{"compound": "MgPtO3", "space_group": "R-3", "system": "temperature: 300, grain: 20", "method": "Boltzmann equation in PET-MAD (on a structure that the potential relaxed and DFT didn't)", "isotropic average of the lattice thermal conductivity κ_l at 300 K from MLP-based BTE calculations [W/m·K]": 18.80, "maximum directional lattice thermal conductivity κ_lat at T = 300 K (BTE with MLIP force constants) [W/m·K]": 21.70, "κ_L along the lowest-κ direction at 300 K (MLIP, BTE) [W/m·K]": 12.8, "κ_L,max/κ_L,min at 300 K (MLIP, BTE)": 1.70, "MLIP-BTE average κ_lat at 300 K with no isotope scattering [W/m·K]": 18.90, "average phonon linewidth as a percentage of frequency at 300 K from a BTE calculation with a machine learning potential (MLP) [%]": 1.0}
{"compound": "Dy3BiGe3S12", "space_group": "R3c", "system": "temperature: 300", "method": "Boltzmann equation in PET-OMat, on a structure that the potential relaxed and DFT didn't", "isotropic average of the lattice thermal conductivity κ_l at 300 K from MLP-based BTE calculations [W/m·K]": 0.32, "maximum directional lattice thermal conductivity κ_lat at T = 300 K (BTE with MLIP force constants) [W/m·K]": 0.41, "κ_L along the lowest-κ direction at 300 K (MLIP, BTE) [W/m·K]": 0.28, "κ_L,max/κ_L,min at 300 K (MLIP, BTE)": 1.47, "MLIP-BTE average κ_lat at 300 K with no isotope scattering [W/m·K]": 0.33, "average phonon linewidth as a percentage of frequency at 300 K from a BTE calculation with a machine learning potential (MLP) [%]": 7.2}